Simulation summary

GeLa₃Se₂ (#71), neutral La self-interstitial, vs. pure elements, 30 atoms/cell by SevenNet-0 (machine-learned potential) → E_form 2.97 eV